Calculated properties

Compound & Symmetry & Functional & Result \\
\hline
Zr2NiSi2 & C2/m & r²SCAN & field gradient Vzz (Ni) 2.18 ×10²¹ V/m²; field gradient's asymmetry (Ni) 0.44; quadrupole coupling size (Ni) 8.54 MHz; highest NQR line (Ni) 4.41 MHz \\
Ti$_4$Al$_2$CN & P$\bar{3}$m1, no. 164 & r²SCAN & electrons per atom (filled shells, N 2p) 4.1; band centre from the Fermi level (filled shells, N 2p) -5.47 eV \\
Hf$_2$MnCo$_3$ & R$\bar{3}$m, no. 166 & r²SCAN & elastic constant (C11) 292 GPa; elastic constant (C12) 109 GPa; elastic constant (C13) 96.2 GPa; elastic constant (C33) 271 GPa; elastic constant (C44) 66.7 GPa; elastic constant (C14) 21.6 GPa \\
La$_4$ScTe$_5$ & R$\bar{3}$m, no. 166 & r²SCAN+rVV10 & absorption of a small sphere in water (400 to 700 nm) 18 μm²/μm³; absorption of a small sphere in water (700 to 1350 nm) 23 μm²/μm³ \\
UMo$_5$O$_{16}$ & P2, no. 3 & r²SCAN+U & elastic constant (C46) 0.4 GPa \\
Na$_2$ScBr$_5$ & Cmcm, no. 63 & r²SCAN+rVV10 & electron mass (along a) 1.6 m_e; electron mass (along b) 5.7 m_e; electron mass (along c) 12 m_e \\
CsNiUSe$_3$ & Cmcm, no. 63 & r²SCAN+rVV10 & energy of formation -1.29 eV per atom \\
Mg2In2Sn & C2/c & r²SCAN & electrons per atom (filled shells, In 5s) 1.5; band centre from the Fermi level (filled shells, In 5s) -5.09 eV; electrons per atom (filled shells, In 5p) 2.3; band centre from the Fermi level (filled shells, In 5p) -2.84 eV; electrons per atom (filled shells, Sn 5s) 1.7; band centre from the Fermi level (filled shells, Sn 5s) -7.30 eV \\
Ni$_3$CrSe$_4$ & P$\bar{4}$3m, no. 215 & r²SCAN & electrons per atom (filled shells, Ni 3d) 8.8; band centre from the Fermi level (filled shells, Ni 3d) -1.92 eV; electrons per atom (filled shells, Cr 3d) 5.2; band centre from the Fermi level (filled shells, Cr 3d) -2.44 eV; electrons per atom (filled shells, Se 4p) 4.5; band centre from the Fermi level (filled shells, Se 4p) -4.14 eV \\
YZn$_2$ & Fd$\bar{3}$m, no. 227 & r²SCAN & states at the Fermi level per eV per atom of its element (Y 4d) 1.00; states at the Fermi level per eV per atom of its element (Zn 3d) 0.011 \\
PbMgS$_2$ & R$\bar{3}$m, no. 166 & r²SCAN & volume 22.1 Å³ per atom \\
Ta$_4$WS$_8$ & P6$_3$/mmc, no. 194 & r²SCAN & volume 18.1 Å³ per atom \\
(C$_4$H$_8$N$_{10}$)Cl$_2$·2H$_2$O & P$\bar{1}$, no. 2 & r²SCAN+rVV10 & elastic constant (C44) 10.0 GPa; elastic constant (C55) 13.2 GPa; elastic constant (C66) 16.7 GPa; elastic constant (C14) -0.7 GPa; elastic constant (C15) -1.7 GPa; elastic constant (C16) 6.8 GPa \\
Ba$_2$AgSi$_3$ & Fmmm, no. 69 & r²SCAN & absorption of a small sphere in water (400 to 700 nm) 11 μm²/μm³; absorption of a small sphere in water (700 to 1350 nm) 5.8 μm²/μm³ \\
Mg$_2$AgAl$_3$ & R$\bar{3}$m, no. 166 & r²SCAN & colour CIELAB (L*) 90; colour CIELAB (a*) -1; colour CIELAB (b*) -1; colour CIELAB (C*) 2 \\
CsCeO(AsO$_4$) & C2/c, no. 15 & r²SCAN & electron density of states mass 47 m_e; effective density of conduction states at 300 K 8e+21 per cm³; distance to the next conduction band 0.00 eV; hole mass 2.0 m_e; hole density of states mass 7.0 m_e; effective density of valence states at 300 K 4.7e+20 per cm³ \\